| compound | symmetry | case | method | average outward displacement of the defect's nearest neighbors [Å] | maximum change in position of a host atom [Å] |
|---|---|---|---|---|---|
| monoclinic In6Al | C2/m | neutral Al vacancy, 35-atom simulation cell | PBE | -0.083 | 0.226 |